DFT results

| formula | system | theory | remark | result |
|---|---|---|---|---|
| α-V$_2$C (010) grown on hexagonal AlN (10$\bar{1}$0) | - | r2SCAN+rVV10 | this method failed a lab check: work of separation | ideal work of separation 3.52 J/m2 |
| PdCu on c-BN(001) | - | r2SCAN with HSE06 band edges | this method failed its lab check | Schottky barrier Φ$_n$ 3.50 eV; Schottky barrier Φ$_p$ 2.28 eV |
| NaTaO$_3$/Ag$_{0.5}$Na$_{0.5}$NbO$_3$ heterojunction on a (001) SrTiO$_3$ substrate | - | a dielectric-dependent hybrid+SOC | this method failed a lab check: barrier for electrons | conduction-band edge of Ag0.5Na0.5NbO3 above that of NaTaO3 -0.937 eV |
| SrHfO$_3$/YLuO$_3$ heterojunction on a (001) Sr$_{0.5}$Pb$_{0.5}$Zr$_{0.75}$Ge$_{0.25}$O$_3$ substrate | - | a dielectric-dependent hybrid+SOC | - | valence-band edge of SrHfO$_3$ above that of YLuO$_3$ -0.921 eV; theoretical energy gap of SrHfO$_3$ 6.391 eV; theoretical energy gap of YLuO$_3$ 6.369 eV |
| GaAs (110)–VPd$_3$ interface | - | r2SCAN with HSE06 band edges | this method failed its lab check | Schottky barrier Φ$_n$ 0.59 eV; Schottky barrier Φ$_p$ 0.63 eV |
| Ge (111)–YB$_{12}$ interface | - | DFT (r2SCAN) | - | γ$_{int}$ 1.49 J/m2 |
| Ga$_{0.6875}$Al$_{0.3125}$Sb/AlSb$_{0.9375}$P$_{0.0625}$ heterojunction on a (001) GaSb substrate | - | HSE06+SOC | - | conduction-band edge of AlSb0.9375P0.0625 above that of Ga0.6875Al0.3125Sb 0.147 eV; valence-band edge of Ga0.6875Al0.3125Sb above that of AlSb0.9375P0.0625 0.360 eV; theoretical energy gap of Ga0.6875Al0.3125Sb 0.984 eV; theoretical energy gap of AlSb0.9375P0.0625 1.491 eV |
| Ga (010) deposited on tetragonal zirconia-structured ZrO$_2$ (001) | - | r2SCAN+rVV10 with HSE06 band edges | - | Schottky barrier Φ$_n$ 1.08 eV |
| Nb_Ti at the TiSi(111)/Si(001) interface | at a coverage of 1.12 × 10¹⁴ atoms cm⁻² | hybrid DFT (HSE06) | an idealized interface; the same calculation in r2SCAN failed its lab check | energy for Ti-site substitution in the second TiSi atomic layer with respect to the main interfacial site 0.00 eV; substitutional impurity energy on the titanium site in the bulk region of TiSi, referenced to the principal interface site 0.08 eV |
| PbTiO$_3$/Sr$_{0.5}$Ba$_{0.5}$TiO$_3$ heterojunction on a (001) PbTiO$_3$ substrate | - | a dielectric-dependent hybrid+SOC | this method failed a lab check: barrier for electrons | conduction-band edge of Sr0.5Ba0.5TiO3 above that of PbTiO3 0.017 eV |
| Ru(0001) on Nb-ended NbB2(0001) (aluminium diboride structure) | - | r2SCAN+rVV10 | - | ideal work of separation 6.02 J/m2; work of adhesion (limited to the metal's work of cohesion) 6.02 J/m2; θ$_c$ 31 deg; equilibrium interfacial distance d$_0$ 2.24 Å |
| N in place of Si at the interface of CoSi2(001) on Si(001), sevenfold | 1.69×10¹⁴ per cm² | DFT (r2SCAN) | another sort of site lies lower; the contact is strongly strained; a lone dopant may differ; an idealized interface; this method failed its lab check | substitutional impurity energy on the cobalt site in the bulk region of CoSi$_2$, referenced to the principal interface site 0.07 eV; substitutional impurity energy on the silicon site in the bulk region of CoSi$_2$, referenced to the principal interface site 2.58 eV |
| zinc-blende ZnTe (100) contacted by tetragonal Ta$_2$Si (211) | - | r2SCAN+rVV10 with HSE06 band edges | this method failed a lab check: a barrier's change between two metals on one substrate | Schottky barrier Φ$_n$ 1.63 eV; Schottky barrier Φ$_p$ 0.40 eV |
| VPd3 on 4H-SiC(0001) | - | r2SCAN with HSE06 band edges | this method failed its lab check | Schottky barrier Φ$_n$ 1.63 eV; Schottky barrier Φ$_p$ 1.51 eV |
| orthorhombic Co$_2$Si (001) grown on orthorhombic Rh$_2$S$_3$ (010) | - | r2SCAN+rVV10 | this method failed a lab check: work of separation | ideal work of separation 3.09 J/m2 |
| hexagonal Be (0001) grown on tetragonal Sr$_2$ZnN$_2$ (001) | - | r2SCAN+rVV10 | this method failed a lab check: work of separation | ideal work of separation 1.03 J/m2 |